{"formula": "H-passivated Si(001)-(2×1)", "case": "reaction SiH4(g) + H* → SiH3* + H2(g) (exchange with a surface group; the two bonds swap partners) at a surface Ge atom next to Ge, cell cross-section 2.36 nm² parallel to the surface", "xc": "r2SCAN+rVV10", "remark": "not checked against measurements", "reactant adsorption energy (negative if bound) [eV]": -0.19, "energy change on going from the separated reactants to the separated products [eV]": -0.29, "ΔE_rxn from the separated reactants to the adsorbed products, prior to desorption [eV]": -0.30, "desorption energy of the gaseous product [eV]": 0.02}
{"formula": "H-elimination step cyclo[C(CH₂CH₃)CH₂CH₂CHCHCH]* → cyclo[C(CH₂CH₃)CH₂CHCHCHCH]* + H* on an Mo(110) slab", "xc": "harmonic transition-state theory on RPBE//rev-vdW-DF2", "log10 of the forward rate coefficient in s⁻¹ at 200 °C": 11.9, "log10 of the forward rate coefficient in s⁻¹ at 300 °C": 12.1, "log10 of the forward rate coefficient in s⁻¹ at 400 °C": 12.3, "300 °C reverse rate constant per site at unit coverages, log10(k/s⁻¹)": 6.3, "log10 of the probability of reaction per surface impingement from the gas at 300 °C": -0.6}
{"formula": "free-standing monolayer 1H-MoS₂ at 4% biaxial tension with two S vacancies, one in each face and as close as possible, plus one adsorbed Al atom", "xc": "rev-vdW-DF2 on r2SCAN+rVV10 geometries", "remark": "the same calculation in r2SCAN+rVV10 missed its lab check", "E_b at the lowest-energy site, relative to the free atom (positive = bound) [eV]": 3.24, "transition-state energy for penetration relative to the free atom [eV]": -1.51, "energy of the most strongly bound site measured from the adatom state on the pristine sheet [eV]": -1.16, "relative energy of the pass-through transition state (zero: adatom on pristine sheet) [eV]": 0.57}
{"formula": "the reaction AlCl* → Al* + Cl* on Al/Ni-terminated NiAl(110) precovered with 10.7 O per nm²", "case": "0.94 nm² cell", "xc": "optB88-vdW//rev-vdW-DF2", "remark": "this method puts whole depositions too far uphill; the surface itself rearranges", "surface reaction energy ΔE, each adsorbate in its own cell [eV]": 1.52}
{"formula": "self-trapped hole center in the peroxide configuration (q = +2) in amorphous In-Ga-Zn oxide (1:2:1 cation ratio)", "case": "mean of sites at the valence band edge, Fermi level at the conduction band edge, with respect to the perfect film", "xc": "HISS", "remark": "a learned potential made the glass; not checked against measurements, and a related check on crystals missed", "defect formation energy, q = +2 [eV]": 4.59}
{"formula": "interstitial H atom in the vicinity of the a-SiO₂/a-InGaZnO₄ interface", "case": "site in a-InGaZnO₄ at 6.0 Å from interface no. 2, bound to 1 O in the +1 state and to 1 In plus 1 Zn in the -1 state, Fermi energy at the a-InGaZnO₄ valence band edge, vs. H₂ molecules", "xc": "HSE06", "remark": "one site in one model; not checked against measurements", "formation energy (q = +1) [eV]": -3.25}
{"formula": "bare Cu(111)", "case": "ordered monolayer of the carboxylic acid C9H18O2 (R-COOH → RCOO* + ½ H2, R = octyl)", "xc": "BEEF-vdW on rev-vdW-DF2 geometries", "remark": "this kind of calculation missed its lab check", "energetically most favorable coverage on a per-molecule basis (out of 3.64, 4.55 and 5.21) [molecules/nm²]": 4.55}
{"formula": "Si₃₆O₇₅H₆ model of amorphous SiO₂ with a 1:6 OH-to-Si ratio", "case": "one Ar atom, at the minimum-energy site of one simulation cell, centre 3.19 Å from the closest atom of the guest-free glass, closest contact Ar···O = 3.23 Å", "xc": "r2SCAN+rVV10", "remark": "not checked against measurements; the glass is a bond-switching model", "energy of solution from the gas phase (negative if energetically favourable) [eV]": -0.25, "ΔZPE of dissolution [eV]": 0.01}
{"formula": "CH2 adsorbed on Si-terminated TaSi2(10-12)", "xc": "r2SCAN+rVV10//rev-vdW-DF2", "remark": "the same calculation in rev-vdW-DF2 missed its lab check; the surface itself rearranges", "formation energy with CH₄(g) and H₂(g) as reference states [eV]": 0.56}
{"formula": "amorphous In-Zn oxide (In:Zn = 5:1)", "case": "O atom (bonded to 4 In; 3.03 Å from the defect) (the higher in coupling of 2 such) at an O vacancy holding one H (charge +1; as H on metal; the missing O was bonded to 3 In and 1 Zn; nearest metals In at 2.0 Å, Zn at 2.5 Å, In at 2.6 Å, In at 2.8 Å and In at 3.0 Å)", "xc": "LAK on r2SCAN geometries", "remark": "such values missed their lab check; a learned potential made the glass", "C_Q(¹⁷O) [MHz]": 2.15}
{"formula": "dissociation of adsorbed AlH₂Cl into adsorbed AlHCl and H on Ru(0001)", "xc": "rev-vdW-DF2", "remark": "this method missed its lab check", "activation energy (E_a) relative to the adsorbed reactant state [eV]": 0.06, "apparent activation energy relative to the gas-phase reactant [eV]": -3.53}
{"formula": "monoclinic (P21/c) HfO2 with Ba on 6.25% of the cation sites and compensating vacancies on 3.12% of the O sites", "case": "clamped to the polar phase's (001) plane at 0% biaxial strain, in its own lowest orientation, one quasi-random Hf30Ba2O62 cell", "xc": "PBEsol", "remark": "not checked against measurements", "shortest lattice parameter of the pseudocubic cell [angstrom]": 5.016, "intermediate axis length of the pseudocubic unit cell [angstrom]": 5.273, "long-axis lattice parameter of the pseudocubic cell [angstrom]": 5.341}
{"formula": "gaseous CoHCl2⁻", "case": "quartet, anion of: dichlorohydridocobalt", "xc": "ωB97X-D3(BJ)", "harmonic normal-mode frequency no. 1 of 6 counted from the lowest [cm^-1]": 95, "harmonic normal-mode frequency no. 2 of 6 counted from the lowest [cm^-1]": 299, "harmonic normal-mode frequency no. 3 of 6 counted from the lowest [cm^-1]": 320, "harmonic normal-mode frequency no. 4 of 6 counted from the lowest [cm^-1]": 341, "harmonic normal-mode frequency no. 5 of 6 counted from the lowest [cm^-1]": 460, "harmonic normal-mode frequency no. 6 of 6 counted from the lowest [cm^-1]": 1614}
{"formula": "adsorbed HF on 4H-SiC(0001):H with every surface Si site bearing one H", "case": "coverage 1.02 × 10¹⁴ cm⁻², molecular state", "xc": "r2SCAN+rVV10", "Bader charge on the adsorbate (net, positive for electron loss) [e]": -0.03, "adsorption-induced change in vacuum level, ΔE_vac [eV]": 0.55}
{"formula": "In-Ga-Zn oxide (amorphous, 1:4:1 metal atomic ratio)", "case": "O vacancy (charge +1; the missing O was bonded to 1 In, 2 Ga and 1 Zn; nearest metals In at 2.1 Å, Ga at 2.4 Å, Zn at 2.6 Å, Ga at 2.8 Å and Zn at 3.2 Å)", "xc": "HSE06 on r2SCAN geometries", "remark": "not checked against measurements; a learned potential made the glass; this form is never the stable one in HSE06", "RMS field spread σ_B of the whole In, Ga and H EPR hyperfine pattern about its center of gravity [mT]": 404.5, "standard deviation of the complete electron paramagnetic resonance line shape from hyperfine coupling to all indium, gallium and hydrogen nuclei but the single largest contributor [mT]": 17.4, "spin participation ratio (as a fraction of a cell of about 170 atoms)": 0.032}
{"formula": "the gas-phase dissociative electron attachment e⁻ + SiHBr → SiH⁻ + Br", "xc": "B2GP-PLYP-D3(BJ)//ωB97X-D3(BJ)", "remark": "not checked against measurements", "0 K thermochemical limit for the reaction [eV]": 2.55}
{"formula": "quartz (silicon dioxide)", "sg": "#154", "case": "As dopant on an O site (As_O), μ_tot(q = +2) = 1 μB, μ_tot(q = +1) = 0 μB, q = +1 in a metastable atomic configuration", "xc": "DD-r2SCAN", "remark": "it has rearranged away from the named sites; a lower electronic state was found; a lower state was found", "mass-weighted displacement ΔQ between charge states +2 and +1 [amu^½ Å]": 2.29, "largest atom displacement on changing charge state, +2/+1 [angstrom]": 0.15}
{"formula": "reaction Ir(hfac)* + O* → Ir(CF3C(O)CC(CF3)O)* + OH* on Ir(111)", "case": "hfac: hexafluoroacetylacetonate", "xc": "RPBE//rev-vdW-DF2", "remark": "this method puts whole depositions too far uphill", "surface reaction energy ΔE, each adsorbate in its own cell [eV]": 1.56}
{"formula": "gaseous Co(C2Me2)(CO)(NO)", "case": "name: (2-butyne)(carbonyl)(nitrosyl)cobalt", "xc": "B2GP-PLYP-D3(BJ)//ωB97X-D3(BJ)", "remark": "not checked against measurements; not a one-electron transition, so may not be a spectrum's first strong band", "anion VDE [eV]": 1.14}
{"formula": "gaseous HfCl3(NHtBu)⁺", "case": "doublet, cation of: (tert-butylamido)trichlorohafnium", "xc": "ωB97X-D3(BJ)", "maximum Hirshfeld spin population on a single Cl atom": 0.01, "Hirshfeld spin population on the tert-butylamido ligand": 0.93}
{"formula": "the reaction Si3H8* + I* → SiH3SiH2SiH2* + HI* on Si-terminated Mo3Si(110)", "xc": "r2SCAN+rVV10//rev-vdW-DF2", "remark": "the same calculation in rev-vdW-DF2 missed its lab check", "barrier height from the separately adsorbed reactants [eV]": 1.19}
{"formula": "indium gallium oxide (amorphous, 1 In per 5 Ga)", "case": "O atom (bonded to 1 In and 3 Ga; 2.71 Å from the defect) at an O vacancy (charge +2; the missing O was bonded to 3 Ga; nearest metals Ga at 2.0 Å, Ga at 2.1 Å, Ga at 2.5 Å, In at 3.0 Å and Ga at 3.3 Å)", "xc": "HSE06 on r2SCAN geometries", "remark": "such values missed their lab check; a learned potential made the glass", "C_Q(¹⁷O) [MHz]": -1.67}
{"formula": "an isolated pair of neutral P and Ga atoms", "case": "lowest electronic state found, spin-unrestricted", "xc": "scalar-relativistic r2SCAN", "number of spin-up minus spin-down electrons with the atoms 0.5 Å apart": 0.00, "number of spin-up minus spin-down electrons with the atoms 0.6 Å apart": 0.00, "number of spin-up minus spin-down electrons with the atoms 0.7 Å apart": 0.00, "number of spin-up minus spin-down electrons with the atoms 0.8 Å apart": 0.00, "number of spin-up minus spin-down electrons with the atoms 0.9 Å apart": 0.00, "number of spin-up minus spin-down electrons with the atoms 1 Å apart": 0.00}
{"formula": "indium gallium oxide (amorphous, 1 In per 1 Ga)", "case": "O atom (bonded to 1 In and 2 Ga; 3.39 Å from the defect) at interstitial H (charge +1; as a hydroxyl; nearest metals Ga at 2.4 Å, In at 2.7 Å, In at 2.8 Å, Ga at 3.1 Å and Ga at 3.3 Å)", "xc": "HSE06 on r2SCAN geometries", "remark": "such values missed their lab check; a learned potential made the glass", "C_Q(¹⁷O) [MHz]": 6.80}